Calculated properties

Si4 Ta1 W1 Zr2 (#6)
functional: DFT (LDA)
volume per atom: 15.6 Å³/atom